r2SCAN+rVV10 predicts that Be2SnSiAs4 [#82] has a mean electron mass of 0.29 m_e.